First-principles data

VAl2F9 [Cmcm, no. 63] by PBE+U => atomic volume 13.8 A^3/atom
TiRuNi2Si8 [P2/m] by PET-OMat-S (machine-learned potential) => min. optical phonon freq. at Γ (imag. as negative) -79.17 cm^-1
In3BN4 [Pm, no. 6] by LAK => calculated energy gap 0.64 eV
Sn2SSe2Te [P3m1], at 2 GPa by PBE+D3(BJ) => electronic density of states near the Fermi level (within about 0.2 eV) 0.480 states/eV per atom
Ba2ZrSnO6 [P4/mmm] by PBEsol => G_VRH 96.18 GPa, Hill Young's modulus E_H 240.1 GPa, elastic stiffness c11 286.8 GPa, elastic stiffness c12 107.4 GPa, elastic stiffness c13 85.20 GPa
cubic trivanadium silicide, biaxially strained by -1% in the (111) plane by PBE => electronic density of states near the Fermi level (within about 0.2 eV) 1.465 states/eV per atom, elastic strain energy 1.618 meV per atom, average in-plane stress (tensile positive) -2.545 GPa
LiFe6Ga4 [R-3m, no. 166] by MACE-MPA-0 (machine-learned potential) => atomic volume 13.4 A^3/atom
FeNiB2 [Amm2, no. 38] by PBE => electronic density of states near the Fermi level (within about 0.2 eV) 0.389 states/eV per atom, average Fermi velocity 3.394 10⁵ m/s, spin polarization around the Fermi energy 13.33 %, maximum atom-resolved spin moment 1.078 μB
ordered PdNi3Ge0.5Si1.5 [Pm, no. 6] by AM05 (remark: doubtful: the average over energy may be far from the value at the Fermi level itself, and can even change the other way) => electronic density of states near the Fermi level (within about 0.4 eV) 0.373 states/eV per atom
BeFeNi2 [P4/mmm], +2.25% biaxial strain in the (001) plane by optB88-vdW => electronic density of states near the Fermi level (within about 0.2 eV) 0.566 states/eV per atom, spin polarization around the Fermi energy -25.64 %, maximum atom-resolved spin moment 2.699 μB
Na2WMn3O8 [C2/c, no. 15] by PBE+U => maximum atom-resolved spin moment 4.590 μB
BaSrSb4O12 [P2/m], +1.5% uniaxial strain along [100] by HSE06@PBE => calculated energy gap 4.56 eV